First-principles data

derived from a calculation of effective masses (r2SCAN on HSE06+D3's structure, without spin-orbit coupling) predicts that Ga2Te5 (C2/m) has a ratio of the heaviest to the lightest electron mass within the layers in r2SCAN of 9.29 and an electron mass in the lightest direction within the layers in r2SCAN of 0.32 mₑ.